First-principles data

When GeSi [P3m1] (+2% biaxial strain in the (0001) plane) is calculated with DFT (PBEsol), the lowest optical phonon at the zone centre (negative if imaginary) is 55.78 cm⁻¹. When NbO₄Tl [Cmmm] is calculated with MACE-MPA-0 (machine-learned potential), the lowest optical phonon at the zone centre (negative if imaginary) is -132.4 cm⁻¹. We ran DFT (r2SCAN) on wurtzite cadmium(II) telluride and found that its lowest optical phonon at the zone centre (negative if imaginary) is 28.48 cm⁻¹. When PtRh [R3̄m] (+2.4% shear strain between [1-100] and [11-20]) is calculated with DFT (PBEsol), the lowest optical phonon at the zone centre (negative if imaginary) is 123.0 cm⁻¹. When InO₃Sc [P6₃/mmc] is calculated with DFT (PBE), the lowest optical phonon at the zone centre (negative if imaginary) is 68.80 cm⁻¹, the mean electronic relative permittivity is 4.676 and the long-wavelength refractive index (mean over directions) is 2.163. When HfZrO4 [P21/m] (on the lattice of HfTiO4) is calculated with DFT (PBEsol), the lowest optical phonon at the zone centre (negative if imaginary) is 47.55 cm⁻¹, the mean electronic relative permittivity is 3.340 and the long-wavelength refractive index (mean over directions) is 1.828. We ran DFT (PBEsol) on CdCl₆Cs₂Sn [P4/mmm] and found that its lowest optical phonon at the zone centre (negative if imaginary) is -37.83 cm⁻¹. We ran DFT (PBE) on rock salt caesium fluoride (+3% biaxial strain in the (001) plane) and found that its lowest optical phonon at the zone centre (negative if imaginary) is 69.27 cm⁻¹. When AgBrClLi [P3m1] (+1% biaxial strain in the (10-10) plane) is calculated with PET-OMAD-S (machine-learned potential), the lowest optical phonon at the zone centre (negative if imaginary) is 37.76 cm⁻¹. We ran SevenNet-l3i5 (machine-learned potential) on PbAl2HfO6 [P-3m1] and found that its lowest optical phonon at the zone centre (negative if imaginary) is 48.06 cm⁻¹. When L12 Pt₃Zn [Pm3̄m] is calculated with SevenNet-l3i5 (machine-learned potential), the lowest optical phonon at the zone centre (negative if imaginary) is 93.83 cm⁻¹. When fluorite calcium difluoride (+1.5% uniaxial strain along [110]) is calculated with DFT (r2SCAN), the lowest optical phonon at the zone centre (negative if imaginary) is 256.9 cm⁻¹. We ran DFT (PBEsol) on tantalum(V) oxide [Cmmm] and found that its lowest optical phonon at the zone centre (negative if imaginary) is 10.25 cm⁻¹ and its mean electronic relative permittivity is 5.492. Experiment gives Ta2O5 (phase not stated) an electronic permittivity of 4.84 (from refractive index squared). We ran PET-OMat-S (machine-learned potential) on BNbRu [P6̄2m] and found that its lowest optical phonon at the zone centre (negative if imaginary) is 156.5 cm⁻¹. We ran PBE+D3(BJ) on 1T-titanium(IV) selenide and found that its lowest optical phonon at the zone centre (negative if imaginary) is 140.1 cm⁻¹. When InNPSc [P3m1] (+2.25% biaxial strain in the (0001) plane) is calculated with PET-OMAD-S (machine-learned potential), the lowest optical phonon at the zone centre (negative if imaginary) is 92.33 cm⁻¹. We ran DFT (r2SCAN) on Al₂GaInN₁₂Sc₈ [P1̄] and found that its lowest optical phonon at the zone centre (negative if imaginary) is 124.1 cm⁻¹. When Al₂PSb [P4̄m2] (-1.2% uniaxial strain along [100]) is calculated with PET-OMat-S (machine-learned potential), the lowest optical phonon at the zone centre (negative if imaginary) is 95.50 cm⁻¹. When Na₄O₄Pt [I4/m] is calculated with DFT (PBE), the lowest optical phonon at the zone centre (negative if imaginary) is 137.5 cm⁻¹. We ran DFT (PBE) on tantalum monophosphide [I4₁md] (+1.12% shear strain between [100] and [001]) and found that its lowest optical phonon at the zone centre (negative if imaginary) is 139.3 cm⁻¹. We ran DFT (PBE) on HfZrN2 [P4/mmm] and found that its lowest optical phonon at the zone centre (negative if imaginary) is 171.9 cm⁻¹. We ran PET-OMat-S (machine-learned potential) on GeSiSn₂ [I2₁2₁2₁] and found that its lowest optical phonon at the zone centre (negative if imaginary) is 53.93 cm⁻¹. We ran DFT (PBE) on BaCaO₆Zr₂ [P4/mmm] and found that its lowest optical phonon at the zone centre (negative if imaginary) is -141.1 cm⁻¹, its mean electronic relative permittivity is 4.757, its long-wavelength refractive index (mean over directions) is 2.181 and its birefringence (extraordinary less ordinary index) is 0.000. We ran PET-MAD-S 1.6 (machine-learned potential) on wurtzite zinc telluride and found that its lowest optical phonon at the zone centre (negative if imaginary) is 45.99 cm⁻¹.